wurtzite ZnSe in P6$_3$mc, #186 was studied in PET-OMAD-S (machine-learned potential), where its formation energy equals -0.67 eV per atom. As measured, ZnSe (F-43m) has a formation enthalpy of -163 kJ/mol.
Cs$_2$GeCl$_6$ in Fm-3m, #225 was studied in PET-MAD-S 1.6+D3(BJ) (machine-learned potential), where its formation energy equals -1.74 eV per atom. Experimentally, it has a formation enthalpy of -1451 kJ/mol, or -1.671 eV/atom (single crystal, 298 K).
MgCuO₂ in R3m was studied in GGA-PBEsol, where its formation energy equals -1.53 eV per atom.
CaIn$_2$ in P6$_3$/mmc, #194 was studied in MACE-MPA-0 (machine-learned potential), where its formation energy equals -0.45 eV per atom.
AgSbTe2 in R-3m was studied in PET-OMAD-S (machine-learned potential), where its formation energy equals -0.08 eV per atom. In the lab, AgSbTe2 (Fm-3m) shows a formation enthalpy of -44.5 kJ/mol (298 K, EMF).
Within GGA-PBE, AgAuSn in R3m, #160 is found to have a formation energy of 0.01 eV per atom.
Within SevenNet-0 (machine-learned potential), AgBaAs in P-6m2 is found to have a formation energy of -0.83 eV per atom.
TaNbMoC$_2$ in R3m, #160 was studied in GGA-PBEsol, where its formation energy equals -0.50 eV per atom.
LaPd in Cmcm, #63 was studied in PET-OMAD-S (machine-learned potential) (remark: doubtful: it relaxed to a cell whose proportions differ from the given one's by over 8%), where its formation energy equals -0.86 eV per atom. As measured, it has a formation enthalpy of -150 kJ/mol (298 K, high temperature calorimetry).
Within GGA-PBEsol, TaMo3 in P4/mmm is found to have a formation energy of -0.13 eV per atom.
CsAu3Se2 in P-3m1 was studied in PET-OMAD-S (machine-learned potential) (remark: doubtful: it relaxed to a cell whose proportions differ from the given one's by over 8%), where its formation energy equals -0.39 eV per atom.
InB3P4 in P-43m was studied in rSCAN, where its formation energy equals 0.00 eV per atom.